DFT results

LAK on r²SCAN geometries predicts that a Ga atom (bonded to 4 O; 3.86 Å from the defect) at an O vacancy with two H 3.4 and 5.8 Å away (charge +2; as one H on metal and a hydroxyl; the missing O was bonded to 2 Ga and 1 Zn; the metals nearest to the vacant site are Ga at 1.7 Å, Ga at 2.0 Å, Zn at 2.2 Å, Ga at 3.3 Å and Zn at 3.4 Å) in amorphous Ga-Zn mixed oxide with a molar Ga-to-Zn ratio of 2:1 (remark: such values missed their lab check; a learned potential made the glass; includes a lasting rearrangement of the glass) has a NQCC C_Q for Ga-71 of 22.1 MHz.
DFT-r2SCAN gives a Ga atom (bonded to 4 O; 3.78 Å from the defect) at an O vacancy holding one H (charge -1; as H on metal; the missing O was bonded to 1 In, 2 Ga and 1 Zn; nearest metals Zn at 2.1 Å, In at 2.2 Å, Ga at 2.2 Å, Ga at 2.8 Å and Zn at 3.1 Å) in amorphous indium gallium zinc oxide with an atomic ratio of In:Ga:Zn = 1:4:1 (remark: such values missed their lab check; a learned potential made the glass; it may ionize in a larger cell; metals trap two of the electrons, and in HSE06 such forms are almost never as stable as charge +1) a NQCC C_Q for Ga-71 of -5.0 MHz and an electric field gradient asymmetry parameter of 0.24.
DFT-r2SCAN gives a Ga atom (bonded to 4 O; 3.53 Å from the defect) at an O vacancy holding one H (charge +1; as H on metal; the missing O was bonded to 2 Ga and 1 Zn; nearest metals Ga at 1.8 Å, Zn at 2.0 Å, Ga at 2.8 Å, Ga at 3.5 Å and Ga at 3.6 Å) in amorphous Ga-Zn mixed oxide with a molar Ga-to-Zn ratio of 1:1 (remark: such values missed their lab check; a learned potential made the glass; the sign means little, as η is near 1) a NQCC C_Q for Ga-71 of -27.5 MHz and an electric field gradient asymmetry parameter of 0.98.
HSE06 on r²SCAN geometries predicts that a Ga atom (bonded to 4 O; 3.23 Å from the defect) at interstitial H (charge +1; as a hydroxyl; nearest metals Ga at 2.4 Å, Ga at 2.5 Å, In at 3.0 Å, Ga at 3.2 Å and Ga at 3.3 Å) in amorphous In-Ga mixed oxide with a molar In-to-Ga ratio of 1:2 (remark: such values missed their lab check; a learned potential made the glass; includes a lasting rearrangement of the glass) has a NQCC C_Q for Ga-71 of 17.7 MHz.